DFT results

According to PBE0, a 2D sheet of Ga6 S1 Se2 Te3 (uniaxially strained by +1.5% along a shortest lattice vector) (remark: doubtful) has a valence band maximum below the vacuum level of 6.34 eV.
At the PBE level, a 2D sheet of O2 Pb1 Zn1 (remark: doubtful) shows a valence band maximum below the vacuum level of 3.85 eV.
According to PBE, a 2D sheet of ordered Zn0.5Cd0.5PS3 (biaxial in-plane strain ε = -1%) has a valence band maximum below the vacuum level of 6.15 eV.
At the HSEsol level, a 2D sheet of Pb1 Sn1 Te2 (remark: doubtful) shows a valence band maximum below the vacuum level of 4.58 eV.
According to HSE06@PBE, a 2D sheet of ordered GaTe0.5Se0.25S0.25 (biaxial in-plane strain ε = -1.2%) (remark: doubtful) has a valence band maximum below the vacuum level of 5.68 eV.
At the LDA level, a 2D sheet of Cd1 P1 Se3 shows a valence band maximum below the vacuum level of 5.78 eV.
According to vdW-DF-cx, a 2D sheet of Cd1 Se2 Sn1 (remark: doubtful) has a valence band maximum below the vacuum level of 5.56 eV.
According to HSE06@PBE, a 2D sheet of ordered HfSnTe0.5S1.5Se2 (biaxial in-plane strain ε = +2%) has a valence band maximum below the vacuum level of 6.45 eV.
According to PBE, a 2D sheet of Bi2 Se1 Te2 (with the lattice vectors of Bi2Te2S) (remark: doubtful) has a valence band maximum below the vacuum level of 5.35 eV.
At the HSE06@PBE level, a sheet of WSeTe (-2.4% biaxial strain in its plane) shows a valence band maximum below the vacuum level of 4.87 eV.
According to HSEsol, a sheet of SnGeSe4 has a valence band maximum below the vacuum level of 6.30 eV.
According to PBE, a sheet of GeSe has a valence band maximum below the vacuum level of 4.51 eV.
According to HSE06@PBE, a 2D sheet of Ge1 S1 has a valence band maximum below the vacuum level of 4.84 eV.
According to r²SCAN, a 2D sheet of Bi2 Se3 has a valence band maximum below the vacuum level of 6.20 eV.
At the HSE06@PBE level, a 2D sheet of S1 Se1 W1 (biaxial in-plane strain ε = -0.5%) shows a valence band maximum below the vacuum level of 5.51 eV.
According to MS2, a 2D sheet of Ga1 Sb1 Se3 (remark: doubtful) has a valence band maximum below the vacuum level of 5.00 eV.
At the r²SCAN level, a 2D sheet of Hf1 S3 shows a valence band maximum below the vacuum level of 6.24 eV.
According to r²SCAN, a 2D sheet of S2 W1 (uniaxially strained in-plane by +1%, normal to a shortest lattice vector) has a valence band maximum below the vacuum level of 5.88 eV.
According to PBEsol, a 2D sheet of Hf1 S4 Sn1 (with the lattice vectors of HfSnSe4) has a valence band maximum below the vacuum level of 6.71 eV.
At the PBEsol level, a 2D sheet of Ge1 Sb2 Te4 (remark: doubtful) shows a valence band maximum below the vacuum level of 4.57 eV.
According to PBE, a 2D sheet of Sb2 Te3 (biaxial in-plane strain ε = +2%) has a valence band maximum below the vacuum level of 5.14 eV.
At the PBE+D3 level, a sheet of BiSbTe3 (remark: doubtful) shows a valence band maximum below the vacuum level of 4.33 eV.
According to PBE+D3(BJ), a 2D sheet of In1 S6 Sb3 (remark: doubtful) has a valence band maximum below the vacuum level of 5.54 eV.
According to PBE, a 2D sheet of ordered AsSbSe0.5S1.5Te (remark: doubtful) has a valence band maximum below the vacuum level of 5.89 eV.
According to PBEsol, a 2D sheet of As3 Ga1 In2 Se6 Te3 (with the lattice vectors of Sb3In2GaSe6Te3) (remark: doubtful) has a valence band maximum below the vacuum level of 5.10 eV.
At the PW91 level, a sheet of SrSn3O4 (remark: doubtful) shows a valence band maximum below the vacuum level of 3.23 eV.
At the PBE+D3(BJ) level, a 2D sheet of ordered In0.5Ga0.5S (uniaxially strained in-plane by +3%, normal to a shortest lattice vector) (remark: doubtful) shows a valence band maximum below the vacuum level of 6.12 eV.
At the r²SCAN level, a 2D sheet of Cd1 Mo1 O6 Te1 (uniaxially strained in-plane by +1.5%, normal to a shortest lattice vector) shows a valence band maximum below the vacuum level of 8.34 eV.
According to HSE06@PBE, a 2D sheet of ordered W0.5Mo0.5S2 (uniaxially strained by -2% along a shortest lattice vector) has a valence band maximum below the vacuum level of 5.95 eV.
At the LDA level, a sheet of PtAsF (+0.75% uniaxial strain in its plane, at right angles to a shortest lattice vector) (remark: doubtful) shows a valence band maximum below the vacuum level of 6.37 eV.
At the rev-vdW-DF2 level, a 2D sheet of S1 Se1 Sn1 (uniaxially strained in-plane by +2.25%, normal to a shortest lattice vector) shows a valence band maximum below the vacuum level of 6.31 eV.
According to PBEsol+D3, a 2D sheet of In1 Sb3 Te6 (remark: doubtful) has a valence band maximum below the vacuum level of 4.93 eV.